Calculated properties

Au₄Pd₄Hf(001) slab [I4/mmm], slab thickness = 3.9 Å | r2SCAN | surface energy γ 1.53 J/m²
BiSn₂Ag(100) slab [P2₁/m], slab thickness = 7.9 Å | PET-OMAD-S (machine-learned potential) | surface energy γ 0.39 J/m²
PdRbCsSe₂(010) slab [Imm2], slab thickness = 11.4 Å | HSE06 | surface energy γ 0.41 J/m²
ordered In₀.₄Ga₀.₄Al₀.₂Sb(100) slab [I4̄m2], slab thickness = 4.4 Å | HSE12s (remark: doubtful: it includes the strain energy of another functional's geometry) | surface energy γ 0.42 J/m²
Au₆NiPd(100) slab [I4/mmm], slab thickness = 6.0 Å | EAM (force field) | surface energy γ 1.14 J/m²
SnPd₈As₂(100) slab [P1̄], slab thickness = 4.5 Å | PBEsol | surface energy γ 1.32 J/m²
NaRaIrH6 [F-43m], (110) surface, 8.4 Å film | r2SCAN (remark: doubtful: the cells may differ in a second way, such as a distortion that only some of them made, so their differences needn't come from the stated change) | surface energy γ 0.42 J/m²
PtLuP(112̄0) slab [P6̄m2], slab thickness = 10.1 Å | BLYP (remark: doubtful: it includes the strain energy of another functional's geometry) | surface energy γ 0.92 J/m²